{"compound": "alpha-GaN", "system": "Cd_Ga–F_i, charge -1, spin 1/2, about C1 symmetry, nucleus: N with 4 Ga at 1.94 to 1.96 Å, 2.78 Å from the atom with the most spin", "method": "PBEsol on HSE06 geometries", "¹⁴N Fermi contact hyperfine constant [MHz]": 8.64, "nitrogen-14 anisotropic hyperfine parameter (A∥ − a)/2 [MHz]": 5.30, "e²Qq/h (¹⁴N) [MHz]": 0.27, "atomic spin population (Voronoi partitioning) [electrons]": 0.102}